First-principles data

* L12 Ni₃Ge: DFT-LDA Fermi velocity averaged over the Fermi surface 1.635 10⁵ m/s
* ordered InP₀.₇₅As₀.₂₅ (space group I4̄2m): GFN1-xTB (tight binding) lowest q = 0 optical phonon frequency ν_opt (minus sign if imaginary) 44.12 cm⁻¹
* 3C-SiC (space group F-43m), +1.6% uniaxial strain along [110]: GGA-PBEsol lowest q = 0 optical phonon frequency ν_opt (minus sign if imaginary) 769.7 cm⁻¹
* ScGa2AlN4 (space group Cmmm): DFT-LDA lowest q = 0 optical phonon frequency ν_opt (minus sign if imaginary) 144.6 cm⁻¹